hexagonal La2O3, F_O, charge 0, spin 1/2, on the O site with 6 La at a mean 2.73 Å, about C3v symmetry, nucleus: La with 7 O at 2.37 to 2.86 Å, with the most spin, mean of 3 alike by DD-PBE0 on HSE06 geometries (remark: hardly checked against measurements for such a metal; this charge is never the stable one; the defect's images may have set the spin's place; the orbital term is left out, and may be large; the isotropic part lacks core polarization) -> isotropic HFCC for lanthanum-139 -5.12 MHz, axial component T of the ¹³⁹La A-tensor (A∥ = a_iso + 2T) 5.60 MHz